DFT results

vdW-DF-cx run on CuAl2S4 (space group R3m), ultrathin sheet, 1 layer finished: theoretical band gap = 0.00 eV
DFT-PBEsol run on Ag3Al4 (space group R3m) finished: density of states within about 0.2 eV of the Fermi energy = 0.307 states/eV per atom
PET-OMat-S (machine-learned potential) run on LiSc3 (space group Pm-3m) (remark: doubtful: the cell and its end members may not have kept one structure) finished: mixing energy relative to Sc and Li in the Fm-3m structure = 175.1 meV/atom
DFT-PBEsol run on In5GaSe6, neutral V_In (site 4 of 5) in a sheet, 36-atom cell (remark: doubtful: the moment doesn't fit the electron count, so bands are partly filled on this k-mesh) finished: theoretical maximum bandgap in the neighbourhood of the Fermi energy = 1.371 eV, theoretical occupied-unoccupied gap = 0.000 eV
DFT-PBEsol run on GaAl2N3 (space group P3m1), neutral V_N (next to 1 Al and 3 Ga), 24-atom cell, from the pure elements finished: E_form = 3.76 eV
DFT-PBE run on 2H-SiGe(11-20) surface, 9.9 Å film, hydrogen-capped finished: EA = 3.27 eV
r2SCAN+rVV10 run on Ge2Sb2Se5 (space group P-3m1), sheet, 1 layer finished: formation enthalpy = -0.20 eV per atom
DFT-PBE run on Sc3Al2N5 (space group C2/m) finished: hole conductivity effective mass (directional harmonic mean) = 0.429 m0
DFT (LDA) run on Al3AsSb2(010) surface (space group Imm2), 12.7 Å film finished: ⟨dNN⟩ = 2.516 Å, film thickness (nucleus to nucleus) = 11.05 Å, minimum nearest-neighbour distance = 2.426 Å
DFT-PBE run on Ga4ScAlAs6 (space group Cm), neutral H interstitial, 36-atom cell, from the pure elements finished: E_form = 0.76 eV
HSE06@PBE run on GeSi5N8 (space group Pm), neutral Ge_Si (site 2 of 5), 28-atom cell finished: theoretical maximum bandgap in the neighbourhood of the Fermi energy = 5.667 eV, theoretical occupied-unoccupied gap = 5.667 eV
HSEsol run on Al6Te2SSe3, Sb_Se (site 2 of 2) in a sheet, 1 in 9 finished: theoretical maximum bandgap in the neighbourhood of the Fermi energy = 1.282 eV, theoretical occupied-unoccupied gap = 1.045 eV, net magnetic moment of the simulation cell (spin only) = 1 Bohr magnetons, maximum site-projected spin moment = 0.293 Bohr magnetons
DFT-PBE run on PdSeS(100) surface (space group Pca21), 5.8 Å film finished: surface energy per unit area = 0.21 J/m^2
DFT (LDA) run on TiVO3 (space group R3c) finished: maximum site-projected spin moment = 1.208 Bohr magnetons
DFT-r2SCAN run on Ag3CuNi2Sn2 (space group Amm2), neutral Ni_Cu, 32-atom cell finished: density of states within about 0.4 eV of the Fermi energy = 0.454 states/eV per atom
WC run on elemental iron, (110)-oriented slab, about 10 Å thick, with Ru for the outermost Fe finished: net magnetization = 1.46 μB/atom